We ran HISS on F_i in a-Ga-Zn-O (Ga:Zn = 5:1) (at a site where it rests at charge -1 as a fluoride ion, with F bonded to Ga at 1.95 Å, Ga at 2.08 Å, Ga at 2.28 Å, Fermi level at the conduction band minimum, against ½F2) (remark: a learned potential made the glass; not checked against measurements; one site in one model) and found that its energy of formation for charge state -1 is -4.18 eV.
When the Ge(OH)⁺ + O + 2e⁻ channel in electron ionization of gaseous GeO(OH) is calculated with CCSD(T)//ωB97X-D3(BJ) (remark: not checked against measurements), the thermochemical threshold at 0 K is 10.99 eV.
We ran transition-state theory on PBEsol on a single Mo adatom at a triangular-microfacet step edge (B step) on the (111) face of Pt (remark: the same calculation in r2SCAN+rVV10 missed its lab check on barriers; the adatom is metastable, as it's lower once it enters or rearranges the surface; the prefactor is assumed, and may be tenfold off) and found that its kex,down per path (T = 25 °C) is 4.7e+08 s⁻¹, its kex,down per path (T = 100 °C) is 3e+09 s⁻¹, its kex,down per path (T = 250 °C) is 2.6e+10 s⁻¹ and its kex,down per path (T = 400 °C) is 8.3e+10 s⁻¹.
When Al(CH2CHCH2)(N(CH3)2) on RhAl(110) terminated by both Al and Rh is calculated with rev-vdW-DF2, the internal Al-N bond length of the adsorbate is 1.94 Å and the internal C-N bond length of the adsorbate is 1.48 Å.
When a Ga atom (neighbours O at 1.78, 1.80 and 1.80 Å; nearest metal Ga at 3.17 Å; 2.43 Å from the defect) at an O vacancy (charge +2; the missing O was bonded to 1 In, 1 Ga and 2 Zn; nearest metals In at 2.2 Å, Ga at 2.4 Å, Zn at 2.4 Å, Zn at 2.5 Å and In at 3.6 Å) in amorphous InGaZnO4 (cooled at 270 K/ps) is calculated with HSE06 on r²SCAN geometries (remark: such values missed their lab check; a learned potential made the glass), the C_Q(⁷¹Ga) is 62.7 MHz and the quadrupolar asymmetry parameter ηQ is 0.21.
We ran rev-vdW-DF2 on the reaction Hacac* → acac* + H* on Rh(111) (Hacac: acetylacetone (enol), acac: acetylacetonate) and found that its transition-state O–H bond length for the bond being broken is 1.39 Å, its magnitude of the TS imaginary frequency with the slab atoms held fixed is 1100 cm^-1, its total net Bader charge of the adsorbed species in the TS geometry is -0.57 e and its E_ZPE(TS) − E_ZPE(IS) is -0.19 eV.
We ran RPBE-D3//r²SCAN+rVV10 on Zr(NMe2)4 adsorbed on β-Si3N4(0001) with 6.0 NH2 and 6.0 NH per nm² (coverage 0.67 per nm², intact) (remark: not checked against measurements) and found that its adsorbate binding energy Eb (more negative = stronger binding) is -0.95 eV.
We ran r²SCAN with semicore states on a Zn atom (bonded to 4 O at 1.94 to 2.01 Å) in amorphous In-Zn-O with In:Zn = 1:5 (defect-free, quenched sample 1) (remark: such values missed their lab check; a learned potential made the glass; the sign means little, as η is near 1) and found that its C_Q (e²qQ/h) of ⁶⁷Zn is 16.4 MHz.
We ran HSE06 + Boltzmann transport with a constant mean free path on tetragonal Ga5Pd (I4/mcm, no. 140) (r2SCAN structure) (remark: the same calculation in r2SCAN missed its lab check; so anisotropic that a polycrystal's value can lie far from the mean) and found that its Hall carrier density at 295 K from the absolute value of the average Hall coefficient is 2.69 ×10²² cm⁻³ and its Hall-effect mobility at 295 K per nm of carrier mean free path is 1.22 cm²/(V s).
We ran ωB97M-V//ωB97X-D3(BJ) on gas-phase bond cleavage in CF3Br⁻ yielding CF3 + Br⁻ (remark: not checked against measurements) and found that its dissociation energy D_0 is 0.54 eV.
When a surface O atom (bonded to Si, and to W of the adsorbate; 0.1 Å above the adsorbate-free surface's top heavy atom) beside the adsorbed product of the step O-WF5* + BEt3 → O-WEtF4* + BEt2F (earlier: WF6 binds at O-H and loses F as HF) on α-cristobalite SiO2(101) with 4.9 single silanols per nm² (coverage 0.61 per nm²) is calculated with HSE06 ΔSCF on r²SCAN+rVV10 geometries (remark: its lab check passed, but had no case like this; the product may have lower forms), the oxygen 1s ionisation energy referred to the adsorbate-free surface's vacuum level after calibration against a single measured line is 538.46 eV and the oxygen 1s core-electron binding energy shift (ΔCEBE) from the same level in the substrate is 0.51 eV.
We ran transition-state theory on optB88-vdW//r²SCAN+rVV10 on tetrakis(dimethylamido)hafnium adsorbed on a full inhibitor layer of butylphosphonic acid (bound by BuPO3H2 → PC4H10O3* + ½ H2; 5.4 per nm²), less one molecule per cell, on bare (110) face of tungsten (1.48 nm² cell, gas at 10 Pa) (remark: not checked against measurements; the reference layer relaxed to a lower form; with estimated vibrations) and found that its log10 θeq of the intact molecule at 250 °C, neglecting reactions is -7.4.
We ran HSE06 on r²SCAN+rVV10 geometries on a vacuum-separated HfO2 (001) slab containing 6 cation layers and constructed from the monoclinic structure (space group P21/c) (with 1 × (O replaced by 2 Cl) on each face per 26 Å² cell) (remark: not checked against measurements) and found that its surface formation energy (mean of both faces, relative to the crystal and free HCl and H2O at 0 K) is 0.76 J/m², its energy measured from bulk monoclinic (P21/c) and reservoirs of free HCl and H2O at 0 K is 208.6 meV per cation, its formation energy of the Cl-substituted slab from the clean slab and HCl with loss of H2O, per O replaced by 2 Cl (negative if favourable) is -1.401 eV, its absolute vacuum-level difference between the two surfaces is 0.00 eV and its ionisation energy change ΔIE from the bare film (bulk band-edge reference, two-face average) is 0.62 eV.
We ran HSE06 ΔSCF on a Hf atom (bonded to 6 O at 1.99 to 2.63 Å; 2.1 Å from the defect's centre; 2.8 Å into the amorphous HfO2 from the interface) at an O vacancy (charge 0; 1.7 Å into the amorphous HfO2 from the interface) in a stack of bilayer of a-HfO2 on top of a-Al2O3 (remark: atoms' shifts narrowly missed their lab check; one small model of the interface; the frozen core made Hf's shifts 21% too large in test molecules) and found that its Hf 4f chemical shift from the average binding energy in the bulk-like region of the amorphous HfO2 in the absence of the defect is 0.02 eV.
When a Pt_Al center in CuAu-ordered Ga0.5Al0.5As (P-4m2, no. 115) (an ordered alloy) is calculated with HSE, the nearest-neighbor Pt-As distance (charge state -2) is 2.42 Å and the off-centre displacement of the Pt atom at charge -2 is 0.08 Å.
We ran TASK on an N vacancy near the interface of Si3N4 on the polar faces of Al0.25Ga0.75N (5.3 Å into the amorphous Si3N4 from interface 2, the N face, (000-1), of Al0.25Ga0.75N against Si3N4, at a site bonded to 3 Si) (remark: one site in one model; includes a wider rearrangement of the stack; the same calculation in HSE06 missed its lab check) and found that its Et − Ev (+1/-1), Al0.25Ga0.75N is 3.29 eV.